DD-PBE0 on HSE06 geometries run on m-O2Zr, Ti_Zr–N_O pair, charge +2, spin 1/2, on the O site with 3 Zr at a mean 2.09 Å, about C1 symmetry, nucleus: Zr with 7 O at 2.07 to 2.28 Å, 3.12 Å from the atom with the most spin (remark: hardly checked against measurements for such a metal; the isotropic part lacks core polarization) finished: ⁹¹Zr dipolar hyperfine term T (A∥ = a_iso + 2T) = -2.04 MHz